{"formula": "ordered In₁.₅Ga₁.₅S₄", "sg": "Imm2", "case": "neutral S-site vacancy (V_S) (site 4 of 4), cell size N_atoms = 28", "xc": "DFT-HSE06", "remark": "doubtful: the average over energy may be far from the value at the Fermi level itself, and can even change the other way", "DOS within ~0.4 eV of EF [states/eV per atom]": 0.160}
{"formula": "chalcopyrite copper aluminum telluride", "case": "Pd dopant on a Cu site (Pd_Cu), on 1 of 8 sublattice sites", "expt.": "undoped CuAlTe2 (chalcopyrite, I-42d): band gap 2.06 eV (300 K)", "xc": "DFT-HSE06", "calculated largest spacing between adjacent energy levels near the Fermi level [eV]": 1.808, "calculated energy gap between occupied and unoccupied states [eV]": 0.000}
{"formula": "(101̄0) C14 YRu₂ surface", "case": "9.0 Å thin film", "xc": "r²SCAN+SOC", "DOS within ~0.2 eV of EF [states/eV per atom]": 1.215}
{"formula": "(010) Sc₃In₂Te₆ surface", "sg": "C2/m", "case": "12.3 Å thin film", "xc": "DFT-r2SCAN", "DOS within ~0.2 eV of EF [states/eV per atom]": 0.403}
{"formula": "Ga₃Al₃As₄Sb₂", "sg": "P3m1", "case": "neutral As on the Sb site (As_Sb) (next to 3 Al and 1 Ga), cell size N_atoms = 48", "xc": "DFT-PBEsol", "calculated energy gap between occupied and unoccupied states [eV]": 0.000}
{"formula": "ilmenite-type calcium stannate", "case": "substitutional rhenium on the tin site, 1 out of 8", "xc": "r²SCAN+D3(BJ)-ATM", "ΔE_sub [eV]": 1.60}
{"formula": "RhIn₄", "sg": "P4/mmm", "xc": "DFT-PBEsol", "V/N [Å³ per atom]": 23.7}
{"formula": "Y₃Zr₃TaN₈", "sg": "R3̄m", "case": "neutral Zr-site vacancy (V_Zr), cell size N_atoms = 30", "xc": "optB88-vdW", "DOS within ~0.4 eV of EF [states/eV per atom]": 0.137}
{"formula": "(112̄0) ordered In₀.₂₅Al₀.₇₅Sb surface", "sg": "R3m", "case": "11.1 Å thin film", "xc": "DFT-PBEsol", "γ_surf [J/m^2]": 0.56}
{"formula": "pyroxene-type BiGaO₃", "case": "Al dopant on a Ga site (Al_Ga), 25% Al doping", "xc": "DFT-HSE06", "calculated largest spacing between adjacent energy levels near the Fermi level [eV]": 3.247, "calculated energy gap between occupied and unoccupied states [eV]": 3.247}
{"formula": "Ti₂V₄W₃", "sg": "P3̄m1", "xc": "r²SCAN+D3(BJ)", "DOS within ~0.2 eV of EF [states/eV per atom]": 1.418}
{"formula": "YScCu2O2Se2", "sg": "P4mm", "case": "neutral Cu-on-Se antisite (site 2 of 2), 32-atom cell", "xc": "r²SCAN+rVV10", "net spin magnetisation per cell [μ_B]": 1, "largest local spin magnetic moment μ_spin [μ_B]": 0.084}